formula & symmetry & method & result \\
\hline
Sr2CaI6 & C2/m & DFT (LDA) & calculated bandgap 3.5 eV \\
Mo$_{3}$WS$_{6}$ & Pm & SOGGA11 & electronic DOS in a window of about ±0.4 eV centered on the Fermi energy 0.391 states/eV per atom; ΔH$_{mix}$ relative to Mo$_{2}$S$_{3}$ (P21/m) and W$_{2}$S$_{3}$ (P21/m) -7.711 meV per atom \\